{"formula": "4H-carborundum", "case": "O_i-O_i associate, 4H polytype, charge +1, spin 1/2, about Cs symmetry, nucleus: Si with 4 C at 1.81 to 1.89 Å, 1.81 Å from the atom with the most spin, mean of 2 alike", "xc": "HSE06", "remark": "this charge is never the stable one; the isotropic part lacks core polarization", "principal ²⁹Si hyperfine value (smallest in size) [MHz]": 24.1, "principal ²⁹Si hyperfine value (middle in size) [MHz]": 24.9, "principal ²⁹Si hyperfine value (largest in size) [MHz]": 27.7}
{"formula": "diamond cubic elemental silicon", "case": "N_Si-Au_Si associate, charge +1, spin 1/2, about C1 symmetry, nucleus: Si with 4 Si at 2.32 to 2.36 Å, 6.09 Å from the atom with the most spin", "xc": "HSE06", "remark": "the isotropic part lacks core polarization", "principal ²⁹Si hyperfine value (smallest in size) [MHz]": -5.21, "principal ²⁹Si hyperfine value (middle in size) [MHz]": -6.43, "principal ²⁹Si hyperfine value (largest in size) [MHz]": -20.4}